Computed values

o-HfO2 (Pca21, orthorhombic), C replacing O, on O bonded to 4 Hf at 2.18 Å on average, magnetization 0 μB per cell at charge +4 and 1 μB per cell at charge +3, not the lowest-energy form at charge +3 by r2SCAN (remark: it has rearranged away from the named sites; this method missed its lab check) -> transition level ε(3+/4+) measured from the VBM 3.57 eV, transition level ε(3+/4+) measured down from the CBM 1.36 eV